One HCl molecule in porous organosilicate glass (SiCOH) with two methyl groups to three Si (modelled as Si27C18O45H54) (at one cell's lowest site, centred 2.74 Å from the nearest atom of the undisturbed glass, closest contact H to O 1.79 Å, at rest) was studied in r2SCAN+rVV10 (remark: the glass is a bond-switching model), where its QTAIM charge of the molecule equals -0.03 e, its bond length of the molecule equals 1.312 Å, its greatest distance moved by any atom of the glass equals 0.26 Å and its glass-network distortion energy ΔE_dist equals 0.05 eV.

One NO molecule in vitreous SiO2 (at the transition state in the bottleneck of one simulation cell, within a ring of 7 Si and 7 O, centered 2.22 Å from the nearest atom of the unperturbed glass, shortest contact N···O 2.51 Å) was studied in r2SCAN+rVV10 (remark: a learned potential made the glass; the search can miss sites where the gas takes an electron or reacts), where its QTAIM charge of the molecule equals -0.02 e, its molecular spin moment ratio μ_mol/μ_free equals 0.96, its bond length of the molecule equals 1.164 Å, its greatest distance moved by any atom of the glass equals 0.27 Å and its glass-network distortion energy ΔE_dist equals 0.24 eV.

One HF molecule in fluorosilicate glass (SiOF) with 7 atomic percent fluorine (model composition Si36F8O68) (at the transition state in the bottleneck of one simulation cell, within a ring of 7 Si and 7 O, centered 2.06 Å from the nearest atom of the unperturbed glass, shortest contact H···O 1.77 Å) was studied in r2SCAN+rVV10 (remark: the glass is a bond-switching model), where its QTAIM charge of the molecule equals -0.03 e, its bond length of the molecule equals 0.945 Å, its greatest distance moved by any atom of the glass equals 0.57 Å and its glass-network distortion energy ΔE_dist equals 0.26 eV.

Within r2SCAN+rVV10, one CO2 molecule in organosilicate glass (SiCOH) with CH2 as a quarter of its bridges (modelled as Si32C16O48H32) (at one cell's lowest site, centred 2.9 Å from the nearest atom of the undisturbed glass, closest contact O to H 2.66 Å, at rest) (remark: the glass is a bond-switching model) is found to have a QTAIM charge of the molecule of -0.02 e, a maximum intramolecular bond length d_max of 1.170 Å, a greatest distance moved by any atom of the glass of 0.13 Å and a glass-network distortion energy ΔE_dist of 0.01 eV.